Calculated properties

## diamond cubic Si (Fd-3m), vacancy of Si next to interstitial F, charge 0, spin 1/2, about Cs symmetry, nucleus: Si with 4 Si at 2.35 to 2.36 Å, 3.72 Å from the atom with the most spin
HSE06 hybrid DFT results
remark: the isotropic part lacks core polarization
smallest-magnitude principal value of the ²⁹Si hyperfine tensor: -32.8 MHz
intermediate-magnitude principal value of the ²⁹Si hyperfine tensor: -34.3 MHz
²⁹Si HF tensor principal value A_ii (largest in magnitude): -47.1 MHz

## InGaZnO4 in the amorphous state, O atom (neighbours Ga at 1.88 Å (which has 5 O), Zn at 2.08 Å (4 O), In at 2.12 Å (5 O), Zn at 2.44 Å (5 O)), pristine, quenched model 7, 1 eV broadening, energies calibrated against the measured ZnO peak
r2SCAN with half a core hole results
remark: such values missed their lab check; a learned potential made the glass
O K-edge onset energy (σ = 0.25 Mb): 531.66 eV
O K-edge XAS intensity-weighted average energy (IWAE, 528–548 eV): 538.61 eV
1st peak energy in O K-XANES (of 2 peaks): 535.1 eV
absorption peak position E_peak at the O K edge (peak 2 of 2): 538.7 eV

## cubic Sc2O3 (Ia-3), Cl migration by the vacancy mechanism, path: the lowest for long-range travel, on O's site, paired with a vacancy of O, charge +3
r2SCAN meta-GGA results
remark: a rival form or path lies close; not checked against measurements
migration volume ΔV_m = ∂E_m/∂P: 3.7 Å3
biaxial strain sensitivity of the activation energy for migration, (001) plane, tension positive, signed minimum over orientations: -183 meV/%
biaxial strain sensitivity of the activation energy for migration, (001) plane, tension positive, signed maximum over orientations: 45 meV/%
lowest (signed) strain coefficient of the migration energy among orientations, under uniaxial tension along [110]: -176 meV/%
max. dE_m/dε over orientations (uniaxial stress ∥ [110], tensile ε > 0): 37 meV/%

## neutral As atom interacting with a neutral La atom in vacuum, As → La (at rest), vs. E_lab, classical scattering on the repulsive part of V(r), lowest state found
scalar-relativistic r2SCAN results
remark: not checked against measurements
nuclear stopping cross-section ε_n at an incident energy of 154 eV: 365 eV Å²
nuclear stopping cross-section ε_n at an incident energy of 462 eV: 674 eV Å²
nuclear stopping cross-section ε_n at an incident energy of 1539 eV: 1230 eV Å²
nuclear stopping cross-section ε_n at an incident energy of 4618 eV: 1940 eV Å²